Task: estimate the HSE06 result for the point defect Si_N in monoclinic InAl₇N₈ (Cm) (an ordered alloy, on the 2a site with 4 Al neighbours at a mean 1.94 Å).
Answer: d_NN(Si–Al) at q = -1 2.26 angstrom and magnitude of the Si displacement from its lattice site for defect charge -1 0.08 angstrom